Simulation summary

Formula  Method  Remark  Surface reaction energy ΔE, each adsorbate in its own cell [eV]
reaction MoCp(CO)(NO)* → MoCp(NO)* + CO* on Mo(321)  rev-vdW-DF2  this method puts whole depositions too far uphill  0.02